{"compound": "LiSrZnF6", "space_group": "P312, #149", "method": "HSE06", "electronic density of states near the Fermi level (within about 0.4 eV) [states/eV per atom]": 0.558}
{"compound": "MgV2O4", "space_group": "P3m1, #156", "system": "Mn_V defect (site 6 of 6), 1 in 12", "method": "r2SCAN", "electronic density of states near the Fermi level (within about 0.4 eV) [states/eV per atom]": 0.382, "spin polarization around the Fermi energy [%]": 99.78, "total spin moment per cell [μ_B]": 26, "largest atomic spin magnetic moment [μ_B]": 4.100}
{"compound": "Ca5Pd2Ge", "space_group": "Fmmm, #69", "system": "neutral V_Pd defect (site 2 of 2), 32-atom cell", "method": "r2SCAN", "electronic density of states near the Fermi level (within about 0.4 eV) [states/eV per atom]": 0.538}
{"compound": "TiAl2", "space_group": "Pmmn, #59", "system": "neutral Al_Ti defect, 24-atom cell", "method": "r2SCAN", "electronic density of states near the Fermi level (within about 0.4 eV) [states/eV per atom]": 0.597}
{"compound": "Ca2Pd3Sn2", "space_group": "R3m, #160", "system": "neutral V_Ca defect (13-fold site), 28-atom cell", "method": "HSE06", "remark": "doubtful: the cell, or its vacuum, may be too small for this result", "electronic density of states near the Fermi level (within about 0.4 eV) [states/eV per atom]": 0.423}
{"compound": "neptunium disilicide", "space_group": "C2/c, #15", "system": "neutral Si_i defect, 24-atom cell", "method": "PBEsol", "electronic density of states near the Fermi level (within about 0.4 eV) [states/eV per atom]": 1.731, "spin polarization around the Fermi energy [%]": 3.28, "total spin moment per cell [μ_B]": 0.652, "largest atomic spin magnetic moment [μ_B]": 3.336}
{"compound": "SrPdRhGe2", "space_group": "P4/nmm, #129", "system": "neutral V_Sr defect, 30-atom cell", "method": "r2SCAN", "electronic density of states near the Fermi level (within about 0.4 eV) [states/eV per atom]": 0.431}
{"compound": "AgCu2Cl4", "space_group": "P-42m, #111", "method": "r2SCAN", "electronic density of states near the Fermi level (within about 0.4 eV) [states/eV per atom]": 0.639, "spin polarization around the Fermi energy [%]": -61.24, "largest atomic spin magnetic moment [μ_B]": 0.339}
{"compound": "gold (100)", "space_group": "C2/m, #12", "system": "8.9 Å film", "method": "rMS-RPBEl", "electronic density of states near the Fermi level (within about 0.4 eV) [states/eV per atom]": 0.312}
{"compound": "UV2O6", "space_group": "P-31m, #162", "system": "Nb_V defect, 16.7% Nb", "method": "r2SCAN", "remark": "doubtful", "electronic density of states near the Fermi level (within about 0.4 eV) [states/eV per atom]": 0.262, "spin polarization around the Fermi energy [%]": 99.65}
{"compound": "MnFe2Pt2Ni5", "space_group": "P4/mmm, #123", "method": "LDA", "electronic density of states near the Fermi level (within about 0.4 eV) [states/eV per atom]": 1.431, "spin polarization around the Fermi energy [%]": -11.85, "largest atomic spin magnetic moment [μ_B]": 2.568}
{"compound": "Ba3ScPb2O9", "space_group": "P-3m1", "system": "Cd substituting for Pb, 1 in 4", "method": "PBEsol", "electronic density of states near the Fermi level (within about 0.4 eV) [states/eV per atom]": 0.712}